First-principles data

crystal, case, theory, remark, result
amorphous In-Ga oxide (In:Ga = 1:2), "Ga atom (bonded to 4 O; 3.34 Å from the defect) at an O vacancy (charge 0; the missing O was bonded to 2 In and 1 Ga; nearest metals Ga at 1.4 Å, In at 2.1 Å, In at 2.5 Å, Ga at 2.9 Å and Ga at 3.3 Å)", LAK on r2SCAN geometries, such values missed their lab check; a learned potential made the glass, quadrupole coupling C_Q of ⁷¹Ga 22.5 MHz
a-In–Ga–Zn–O with cation ratio In:Ga:Zn = 1:2:1, "Ga atom (bonded to 4 O; 3.40 Å from the defect) at an O vacancy (charge +2; the missing O was bonded to 1 In and 3 Ga; nearest metals In at 2.0 Å, Ga at 2.3 Å, Ga at 2.3 Å, Ga at 2.6 Å and Ga at 3.4 Å)", LAK on r2SCAN geometries, such values missed their lab check; a learned potential made the glass; includes a lasting rearrangement of the glass, quadrupole coupling C_Q of ⁷¹Ga 9.2 MHz
a-In–Ga–Zn–O with cation ratio In:Ga:Zn = 1:4:1, "Ga atom (bonded to 5 O at 1.85 to 2.00 Å), undefected host, quenched structure no. 4", HSE06 on r2SCAN geometries, such values missed their lab check; a learned potential made the glass, quadrupole coupling C_Q of ⁷¹Ga -7.9 MHz
amorphous Ga2O3, "Ga atom (bonded to 5 O; to 4 O without the defect; 2.55 Å from the defect) at interstitial H (charge -1; as a hydroxyl; nearest metals Ga at 2.4 Å, Ga at 2.5 Å, Ga at 2.8 Å, Ga at 3.0 Å and Ga at 3.0 Å)", LAK on r2SCAN geometries, such values missed their lab check; a learned potential made the glass; metals trap two of the electrons; includes a lasting rearrangement of the glass, quadrupole coupling C_Q of ⁷¹Ga 18.8 MHz
a-In–Ga–Zn–O with cation ratio In:Ga:Zn = 1:3:6, "Ga atom (bonded to 4 O; 3.16 Å from the defect) at interstitial H (charge -1; as H on metal; nearest metals In at 1.8 Å, Zn at 1.9 Å, Zn at 2.5 Å, Zn at 3.0 Å and Zn at 3.0 Å)", LAK on r2SCAN geometries, such values missed their lab check; a learned potential made the glass; usually not the lowest form at this charge, quadrupole coupling C_Q of ⁷¹Ga -15.1 MHz
amorphous Ga-Zn oxide (Ga:Zn = 2:1), "Ga atom (bonded to 4 O at 1.82 to 1.86 Å) (the highest in coupling of 4 such), defect-free, quenched sample 8", r2SCAN, such values missed their lab check; a learned potential made the glass, quadrupole coupling C_Q of ⁷¹Ga 16.9 MHz; field-gradient asymmetry η 0.28
a-In–Ga–Zn–O with cation ratio In:Ga:Zn = 1:1:2, "Ga atom (bonded to 4 O; 3.97 Å from the defect) at an O vacancy (charge 0; the missing O was bonded to 1 Ga and 3 Zn; nearest metals Ga at 1.4 Å, Zn at 1.7 Å, Zn at 1.7 Å, Zn at 2.3 Å and Zn at 3.3 Å)", r2SCAN, "such values missed their lab check; a learned potential made the glass; the sign means little, as η is near 1", quadrupole coupling C_Q of ⁷¹Ga 12.7 MHz; field-gradient asymmetry η 0.94
amorphous InGaO_x (In/Ga = 1/5), "Ga atom (bonded to 4 O at 1.82 to 1.91 Å), undefected host, quenched structure no. 6", HSE06 on r2SCAN geometries, such values missed their lab check; a learned potential made the glass, quadrupole coupling C_Q of ⁷¹Ga -10.6 MHz
amorphous In-Ga-Zn oxide (In:Ga:Zn = 2:1:2), "Ga atom (with a share of the trapped electrons; neighbours O at 1.91, 1.96 and 2.01 Å; nearest metal In at 2.78 Å; 1.56 Å from the defect) at an O vacancy with one H 2.2 Å away (charge -1; as H on metal; the missing O was bonded to 3 In and 1 Ga; the metals nearest to the vacant site are Ga at 1.6 Å, In at 2.2 Å, In at 2.5 Å, In at 2.5 Å and Ga at 3.4 Å)", LAK on r2SCAN geometries, "such values missed their lab check; a learned potential made the glass; it may ionize in a larger cell; metals trap two of the electrons, and in HSE06 such forms are almost never as stable as charge +1", quadrupole coupling C_Q of ⁷¹Ga -25.9 MHz; field-gradient asymmetry η 0.20
amorphous GaZnO_x (Ga/Zn = 1/1), "Ga atom (bonded to 4 O at 1.83 to 1.89 Å) (the highest in coupling of 3 such), undefected host, quenched structure no. 7", HSE06 on r2SCAN geometries, such values missed their lab check; a learned potential made the glass, quadrupole coupling C_Q of ⁷¹Ga 32.4 MHz
amorphous InGaO_x (In/Ga = 2/1), "Ga atom (bonded to 4 O; 3.66 Å from the defect) at an O vacancy (charge +2; the missing O was bonded to 1 In and 2 Ga; nearest metals Ga at 2.1 Å, Ga at 2.2 Å, In at 2.3 Å, Ga at 3.2 Å and In at 3.5 Å)", HSE06 on r2SCAN geometries, such values missed their lab check; a learned potential made the glass, quadrupole coupling C_Q of ⁷¹Ga -22.8 MHz
amorphous GaZnO_x (Ga/Zn = 5/1), "Ga atom (bonded to 4 O at 1.82 to 1.88 Å), undefected host, quenched structure no. 8", r2SCAN, such values missed their lab check; a learned potential made the glass, quadrupole coupling C_Q of ⁷¹Ga 12.8 MHz; field-gradient asymmetry η 0.63
amorphous InGaO_x (In/Ga = 1/1), "Ga atom (bonded to 4 O; 2.35 Å from the defect) at interstitial H (charge -1; as a hydroxyl; nearest metals Ga at 2.3 Å, Ga at 2.6 Å, In at 2.6 Å, Ga at 2.7 Å and In at 2.7 Å)", LAK on r2SCAN geometries, "such values missed their lab check; a learned potential made the glass; metals trap two of the electrons, and in HSE06 such forms are almost never as stable as charge +1; includes a lasting rearrangement of the glass", quadrupole coupling C_Q of ⁷¹Ga -9.3 MHz
amorphous GaZnO_x (Ga/Zn = 1/2), "Ga atom (with a share of the trapped electrons; neighbours O at 1.89, 1.89 and 2.06 Å; nearest metal Zn at 2.52 Å; 1.95 Å from the defect) at an O vacancy (charge 0; the missing O was bonded to 2 Ga and 1 Zn; nearest metals Zn at 1.5 Å, Ga at 1.9 Å, Ga at 2.4 Å, Zn at 3.2 Å and Zn at 3.4 Å)", LAK on r2SCAN geometries, such values missed their lab check; a learned potential made the glass, quadrupole coupling C_Q of ⁷¹Ga 28.2 MHz; field-gradient asymmetry η 0.84
a-In–Ga–Zn–O with cation ratio In:Ga:Zn = 2:1:3, "Ga atom (bonded to 5 O; 2.51 Å from the defect) at interstitial H (charge -1; as a hydroxyl; nearest metals Zn at 2.4 Å, Zn at 2.5 Å, Ga at 2.5 Å, In at 2.8 Å and Ga at 3.0 Å)", r2SCAN, "such values missed their lab check; a learned potential made the glass; metals trap two of the electrons, and in HSE06 such forms are almost never as stable as charge +1; includes a lasting rearrangement of the glass", quadrupole coupling C_Q of ⁷¹Ga 13.3 MHz; field-gradient asymmetry η 0.14
underdense amorphous InGaZnO₄ of density 5.24 g/cm³, "Ga atom (bonded to 4 O; to 5 O without the defect; 2.60 Å from the defect) at an O vacancy with one H 3.1 Å away (charge -1; as H on metal; the missing O was bonded to 1 In, 2 Ga and 1 Zn; the metals nearest to the vacant site are Zn at 1.6 Å, In at 2.0 Å, Ga at 2.3 Å, In at 3.2 Å and Ga at 3.4 Å)", HSE06 on r2SCAN geometries, "such values missed their lab check; a learned potential made the glass; it may ionize in a larger cell; metals trap two of the electrons, and in HSE06 such forms are almost never as stable as charge +1; the sign means little, as η is near 1", quadrupole coupling C_Q of ⁷¹Ga -21.5 MHz